CdF₂(111), reaction Cd* + 2 F* + HBr(g) → Cd vacancy + CdFBr(g) + HF(g) at a top Cd atom (originally bonded to 7 F), lateral cell area of 1.50 nm² by ωB97M-V//r²SCAN+rVV10 (remark: r2SCAN+rVV10 missed its lab check on which materials etch) => overall reaction energy per removed atom 3.59 eV
fluorinated rutile SnO₂(110) surface with F coverage of 9.3 nm⁻², reaction Sn* + 4 F* + 4 C2H6(g) → Sn vacancy + Sn(C2H5)4(g) + 4 HF(g) at a top Sn atom (originally bonded to 5 O and 1 F), lateral cell area of 1.29 nm² by rev-vdW-DF2//r²SCAN+rVV10 (remark: r2SCAN+rVV10 missed its lab check on which materials etch; sensitive to the slab's thickness) => overall reaction energy per removed atom 7.83 eV
LaCl3(10-10), reaction La* + 3 Cl* + DME(g) → La vacancy + LaCl3(DME)(g) (DME = 1,2-dimethoxyethane) at a top La atom (originally bonded to 8 Cl), 1.96 nm² cell by r²SCAN+rVV10 (remark: not checked against measurements) => overall reaction energy per removed atom 3.08 eV
m-HfO₂(1̄11) chlorinated to 9.2 Cl per nm², reaction Hf* + 4 Cl* + 3 CH3SH(g) → Hf vacancy + HfCl(SCH3)3(g) + 3 HCl(g) at a top Hf atom (originally bonded to 4 O and 3 Cl), lateral cell area of 1.31 nm² by RPBE//r²SCAN+rVV10 (remark: r2SCAN+rVV10 missed its lab check on which materials etch; includes the strain of a crowded layer; may include a rearrangement of the surface) => overall reaction energy per removed atom -0.23 eV
non-crystalline ZrF₄, reaction Zr* + 4 F* + 3 HNMe2(g) → Zr vacancy + ZrF(NMe2)3(g) + 3 HF(g) at a top Zr atom (originally bonded to 6 F), lateral cell area of 1.39 nm² by ωB97M-V//r²SCAN+rVV10 (remark: r2SCAN+rVV10 missed its lab check on which materials etch; one site of one small amorphous model) => overall reaction energy per removed atom 6.55 eV
ZnF₂(110), reaction Zn* + 2 F* + 2 THF(g) → Zn vacancy + ZnF2(THF)2(g) at a top Zn atom (originally bonded to 5 F), lateral cell area of 1.65 nm² by HSE06-D3(BJ)//r²SCAN+rVV10 (remark: not checked against measurements) => overall reaction energy per removed atom 2.08 eV
F-terminated m-ZrO₂(1̄11) (18.0 F nm⁻²), reaction Zr* + 4 F* + 2 CH3CN(g) → Zr vacancy + ZrF4(CH3CN)2(g) at a top Zr atom (originally bonded to 6 F; already out on the surface, 6.4 Å from its lattice site), restructured surface, 1.33 nm² supercell by r²SCAN+rVV10 (remark: not checked against measurements; the surface has many rebuilt forms, and lower ones may exist; the surface is metastable, as it has a lower form) => overall reaction energy per removed atom 1.22 eV
MnCl₂(101̄4), reaction Mn* + 2 Cl* + HNMe2(g) → Mn vacancy + MnCl(NMe2)(g) + HCl(g) at a top Mn atom (originally bonded to 5 Cl), lateral cell area of 1.58 nm² by ωB97M-V//r²SCAN+rVV10 (remark: r2SCAN+rVV10 missed its lab check on which materials etch) => overall reaction energy per removed atom 4.50 eV